Calculated properties

Task: estimate the TASK result for Si dangling-bond defect backed by Ge, O and Si, one each, near the interface of HfO2/SiO2 on Si0.75Ge0.25(001) strained to Si (interface 1 (upper (001) face of Si0.75Ge0.25 under SiO2), 0.6 Å into Si0.75Ge0.25) (remark: one site in one model; one charge is only metastable; the same calculation in HSE06 failed its lab check on Si and SiC).
Answer: energy of the 0/-1 transition level relative to the valence-band edge of Si0.75Ge0.25 1.08 eV

Q: What does DFT-HSE06 give for interstitial H near the interface of SiO2 on Si0.75Ge0.25(110) strained to Si (amorphous SiO2 layer, 5.2 Å away from interface 2, bonded to 1 oxygen when the charge is +1 and to 1 silicon when it is -1) (remark: one site in one model; one charge is only metastable; this method missed its lab check)?
A: The energy of the +1/0 transition level relative to the valence-band edge of Si0.75Ge0.25 is 1.50 eV, the E_CBM(Si0.75Ge0.25) − ε(+1/0) is -0.61 eV, the ε(+1/0) − E_VBM, a-SiO2 is 5.36 eV, the EC − Et (+1/0, a-SiO2) is 2.11 eV, the energy of the +1/-1 transition level relative to the valence-band edge of Si0.75Ge0.25 is 0.94 eV and the E_CBM(Si0.75Ge0.25) − ε(+1/-1) is -0.05 eV.